| Formula | Space group | Functional | Formation energy [eV/atom] | expt. |
|---|---|---|---|---|
| cubic Ca2O4V | Fd-3m, #227 | DFT-HSE06 | -2.8 | - |
| cubic Hg12Mg | Im-3, #204 | DFT-r2SCAN | 0.0 | - |
| tetragonal Al2GeS | I-42d, #122 | DFT-r2SCAN | -0.5 | - |
| rhombohedral GaPSZn | R3m, #160 | HSEsol | -0.7 | - |
| trigonal discandium carbide | P-3m1, #164 | DFT-r2SCAN | -0.6 | - |
| chalcopyrite zinc silicon diarsenide | - | r²SCANh | -0.3 | formation enthalpy = -92.9 kJ/mol, or -0.241 eV/atom |
| rhombohedral InSSc2 | R-3m, #166 | DFT-r2SCAN | -1.3 | - |
| monoclinic ordered Sc0.25In0.75N | Cm, #8 | DFT-r2SCAN | -0.5 | - |